formula & symmetry & functional & result \\
\hline
monoclinic Gd1 Os5 Ta4 & No. 10 & r²SCAN & mass per unit volume 18.07 g/cm^3; energy of cohesion 7.92 eV atom⁻¹; DOS at the Fermi level 0.59 per eV per atom \\
trigonal Ba1 Br6 Sn2 & No. 162 & HSEsol & ΔH$_{f}$ -1.30 eV atom⁻¹ \\
orthorhombic Ge1 La1 Na1 & No. 62 & HSE06 & average volume per atom 27.3 Å^3/atom \\
triclinic Co4 O11 P2 & No. 2 & r2SCAN+U & bulk elastic modulus 150 GPa \\